| Crystal | Symmetry | Functional | Remark | Energy of mixing ΔE_mix (reference states: NaH and KH, both in space group Fm-3m) [meV per atom] |
|---|---|---|---|---|
| ordered K₀.₇₅Na₀.₂₅H | Pm-3m | PBEsol | doubtful: the cell and its end members may not have kept one structure | 33.58 |